Crystal & Symmetry & System & Method & Remark & Highest zone-center phonon [cm⁻¹] \\
\hline
SrAu₂Ga & C2/m, #12 & on the lattice of SrCu2Ga & r2SCAN meta-GGA & without LO-TO splitting & 222 \\